Calculated properties

At the HSE06 + SOC level, free holes in monoclinic HfGe2F8 (C2/m) shows a thermopower at 900 K for a doping level of 1e+18 cm⁻³ of 810 μV/K, a thermopower at 900 K for a doping level of 1e+19 cm⁻³ of 612 μV/K, a thermopower at 900 K for a doping level of 1e+20 cm⁻³ of 413 μV/K and a thermopower at 900 K for a doping level of 1e+21 cm⁻³ of 213 μV/K.
At the HSE06 + SOC level, mobile electrons in trigonal LaTiSbO6 (P312) shows a thermopower at 600 K for a doping level of 1e+18 cm⁻³ of -602 μV/K, a thermopower at 600 K for a doping level of 1e+19 cm⁻³ of -405 μV/K, a thermopower at 600 K for a doping level of 1e+20 cm⁻³ of -216 μV/K and a thermopower at 600 K for a doping level of 1e+21 cm⁻³ of -73 μV/K.